Relaxed structures from a DFT study of the reaction H2O2* → OOH* + H* on Ir(111) precovered with 3.1 acac per nm²

They can include metastable forms and reference structures, such as a clean host or a free molecule. Learned potentials proposed many of the starting structures, and made any amorphous part.

A slab (C25H35Ir150O10), relaxed in rev-vdW-DF2 with the first 100 atoms held:
220
Lattice="13.643 0 0 -6.8215 11.8152 0 0 0 30" pbc="T T F"
Ir 1.364 0.788 6
Ir 4.093 0.788 6
Ir 6.821 0.788 6
Ir 9.55 0.788 6
Ir 12.279 0.788 6
Ir 0 3.151 6
Ir 2.729 3.151 6
Ir 5.457 3.151 6
Ir 8.186 3.151 6
Ir 10.914 3.151 6
Ir -1.364 5.514 6
Ir 1.364 5.514 6
Ir 4.093 5.514 6
Ir 6.822 5.514 6
Ir 9.55 5.514 6
Ir -2.729 7.877 6
Ir 0 7.877 6
Ir 2.729 7.877 6
Ir 5.457 7.877 6
Ir 8.186 7.877 6
Ir -4.093 10.24 6
Ir -1.364 10.24 6
Ir 1.364 10.24 6
Ir 4.093 10.24 6
Ir 6.822 10.24 6
Ir 0 0 8.228
Ir 2.729 0 8.228
Ir 5.457 0 8.228
Ir 8.186 0 8.228
Ir 10.914 0 8.228
Ir -1.364 2.363 8.228
Ir 1.364 2.363 8.228
Ir 4.093 2.363 8.228
Ir 6.822 2.363 8.228
Ir 9.55 2.363 8.228
Ir -2.729 4.726 8.228
Ir 0 4.726 8.228
Ir 2.729 4.726 8.228
Ir 5.457 4.726 8.228
Ir 8.186 4.726 8.228
Ir -4.093 7.089 8.228
Ir -1.364 7.089 8.228
Ir 1.364 7.089 8.228
Ir 4.093 7.089 8.228
Ir 6.821 7.089 8.228
Ir -5.457 9.452 8.228
Ir -2.729 9.452 8.228
Ir 0 9.452 8.228
Ir 2.729 9.452 8.228
Ir 5.457 9.452 8.228
Ir 0 1.575 10.456
Ir 2.729 1.575 10.456
Ir 5.457 1.575 10.456
Ir 8.186 1.575 10.456
Ir 10.914 1.575 10.456
Ir -1.364 3.938 10.456
Ir 1.364 3.938 10.456
Ir 4.093 3.938 10.456
Ir 6.822 3.938 10.456
Ir 9.55 3.938 10.456
Ir -2.729 6.301 10.456
Ir 0 6.301 10.456
Ir 2.729 6.301 10.456
Ir 5.457 6.301 10.456
Ir 8.186 6.301 10.456
Ir -4.093 8.665 10.456
Ir -1.364 8.665 10.456
Ir 1.364 8.665 10.456
Ir 4.093 8.665 10.456
Ir 6.821 8.665 10.456
Ir -5.457 11.027 10.456
Ir -2.729 11.027 10.456
Ir 0 11.027 10.456
Ir 2.729 11.027 10.456
Ir 5.457 11.027 10.456
Ir 1.364 0.788 12.684
Ir 4.093 0.788 12.684
Ir 6.821 0.788 12.684
Ir 9.55 0.788 12.684
Ir 12.279 0.788 12.684
Ir 0 3.151 12.684
Ir 2.729 3.151 12.684
Ir 5.457 3.151 12.684
Ir 8.186 3.151 12.684
Ir 10.914 3.151 12.684
Ir -1.364 5.514 12.684
Ir 1.364 5.514 12.684
Ir 4.093 5.514 12.684
Ir 6.822 5.514 12.684
Ir 9.55 5.514 12.684
Ir -2.729 7.877 12.684
Ir 0 7.877 12.684
Ir 2.729 7.877 12.684
Ir 5.457 7.877 12.684
Ir 8.186 7.877 12.684
Ir -4.093 10.24 12.684
Ir -1.364 10.24 12.684
Ir 1.364 10.24 12.684
Ir 4.093 10.24 12.684
Ir 6.822 10.24 12.684
Ir 0.008 0.013 14.894
Ir 2.729 0.001 14.909
Ir 8.177 -0.001 14.892
Ir 10.924 0.018 14.914
Ir -1.362 2.363 14.932
Ir 1.36 2.362 14.896
Ir 4.068 2.362 14.926
Ir 6.818 2.398 14.914
Ir 9.559 2.377 14.909
Ir -0.015 4.718 14.899
Ir 2.722 4.74 14.922
Ir 5.43 4.714 14.94
Ir 8.175 4.737 14.947
Ir 10.911 4.716 14.904
Ir -1.361 7.108 14.896
Ir 1.374 7.099 14.903
Ir 4.082 7.096 14.925
Ir 6.809 7.083 14.9
Ir 9.53 7.081 14.886
Ir 2.73 9.447 14.907
Ir 5.452 9.444 14.904
Ir 8.165 9.443 14.883
Ir -2.726 9.461 14.905
Ir -0.005 9.463 14.928
Ir -1.368 11.813 14.906
Ir 8.177 1.556 17.048
Ir -2.709 6.329 17.042
Ir -0.02 6.29 17.04
Ir -4.096 8.663 17.033
Ir 2.745 1.49 17.09
Ir 10.946 1.54 17.143
Ir 5.48 1.592 17.053
Ir -1.351 3.938 17.101
Ir 4.055 3.904 17.135
Ir 6.811 3.931 17.148
Ir 9.557 3.922 17.143
Ir 1.345 3.953 17.099
Ir 2.725 6.312 17.114
Ir 5.449 6.298 17.09
Ir 8.255 6.328 17.101
Ir -1.361 8.635 17.131
Ir 1.37 8.669 17.135
Ir 4.119 8.692 17.097
Ir -5.476 10.972 17.054
Ir 0.037 11.044 17.113
Ir 5.494 11.017 17.071
Ir 2.738 11.062 17.055
Ir 0.053 1.569 17.207
Ir 6.831 8.622 17.233
Ir -2.719 11.002 17.15
O 2.248 1.294 19.061
C 1.029 1.957 19.137
C 1.331 3.484 19.131
C 5.782 6.521 19.136
O 8.14 6.842 19.089
C 6.949 7.557 19.15
O 3.947 8.892 19.238
O 10.634 1.586 19.292
C 9.703 3.81 19.291
O 3.736 3.871 19.255
O -1.556 4.176 19.257
O 6.651 4.247 19.265
O 2.437 6.39 19.283
C 1.552 8.633 19.296
O -1.602 8.683 19.292
C -2.58 10.882 19.299
O -0.196 11.293 19.287
C -1.376 11.716 19.532
H 0.518 4.011 19.648
C 10.924 4.595 19.562
H 4.895 6.941 19.634
C 2.812 9.339 19.591
H 8.834 4.302 19.739
C 1.586 7.225 19.71
H 0.698 9.163 19.728
H -3.467 11.359 19.732
C 9.846 2.432 19.786
C 2.622 3.753 19.819
C 6.198 5.273 19.826
C -2.37 9.527 19.823
H 6.029 1.917 20.047
H -0.009 0.353 20.134
H 7.737 9.315 20.122
H 4.272 1.569 20.207
H -2.05 6.532 20.182
C 5.282 1.163 20.332
C 0.181 1.427 20.279
H -0.78 1.954 20.327
H 9.818 6.274 20.32
C 6.945 8.57 20.284
H 5.98 9.09 20.328
C -2.836 5.81 20.431
H 3.63 11.163 20.362
C 2.781 10.492 20.547
H 1.832 11.036 20.465
H 0.232 5.808 20.599
H 8.154 1.511 20.672
C 0.678 6.786 20.826
H -3.958 8.587 20.867
C 9.066 2.034 21.009
H -0.114 7.52 21.005
C -3.039 9.146 21.113
H 0.715 1.56 21.241
C 2.637 3.77 21.324
C 6.173 5.243 21.329
H 7.128 8.062 21.252
H 5.429 0.902 21.401
H -2.707 5.489 21.485
H 9.648 1.331 21.619
H 8.764 2.906 21.602
H 2.86 10.088 21.576
H 2.768 2.729 21.669
H 1.686 4.135 21.731
H 6.133 4.21 21.7
H 3.475 4.367 21.702
H 7.106 5.712 21.689
H 5.336 5.834 21.726
H 1.283 6.683 21.744
H -2.393 8.479 21.701
H -3.321 10.027 21.703
